Computed values

Task: estimate the SevenNet-l3i5 (machine-learned potential) result for MnCo₂Pt (P4/mmm, tetragonal).
Answer: bulk modulus B0 145 GPa

Task: estimate the DFT-LDA result for Mn₂FePt₉ (P3̄m1, trigonal) (remark: doubtful: it includes the strain energy of another functional's geometry).
Answer: enthalpy of formation -0.19 eV per atom

Task: estimate the HSE12s+SOC result for SrYAl₄ (F4̄3m, cubic) (-0.5% biaxial strain in the (110) plane).
Answer: DOS within ~0.2 eV of EF 0.477 states/eV per atom, ΔE vs. the undeformed cell 0.549 meV per atom and avg. in-plane stress (+ = tension) -0.787 GPa

Task: estimate the r2SCAN meta-GGA result for MnFe₂ (Cmcm, orthorhombic) (+1.2% biaxial strain in the (100) plane).
Answer: first-shell Mn bond distance (max.) 2.476 angstrom and lattice strain Δd/d0 of the (100) planes -0.814 %

Task: estimate the r2SCAN+rVV10 result for Rb₂CrF₅ (P4/mmm, tetragonal) (+4.5% biaxial strain in the (001) plane, other dimensions held).
Answer: calculated energy gap 2.86 eV

Q: What does HSE06 hybrid DFT give for TaW₂Ti (Imm2, orthorhombic)?
A: The volume is 16.5 Å^3/atom.

Q: What does GGA-PBEsol give for LiIrS₂ (P3m1, trigonal)?
A: The effective mass of electrons is 0.48 m₀.

Q: What does r2SCAN+D3(BJ) give for AuAlSSe (Pm, monoclinic) (on the lattice of InAlSSe)?
A: The average nearest-neighbor distance is 2.358 angstrom and the average Au-site bond length (4 nearest neighbors) is 2.726 angstrom.

Task: estimate the BEEF-vdW result for La4Sn3PbO4 (I4mm) (remark: doubtful).
Answer: DOS within ~0.4 eV of EF 0.327 states/eV per atom

Q: What does HSE06+D3 give for ScClIBr (C2, monoclinic)?
A: The calculated energy gap is 3.62 eV.

Task: estimate the PET-OMat-S (machine-learned potential) result for Hg₃Zn₄Se₇ (R3, rhombohedral).
Answer: VRH shear modulus G 20.54 GPa, E_Hill 54.06 GPa, elastic stiffness coefficient c11 81.69 GPa, elastic stiffness coefficient c12 34.90 GPa, elastic stiffness coefficient c13 29.81 GPa and elastic stiffness coefficient c33 88.19 GPa

Q: What does r2SCAN meta-GGA give for TaCo2P2 (P-3m1)?
A: The bulk resistivity × MFP, c direction is 10.55 10⁻¹⁶ Ω m².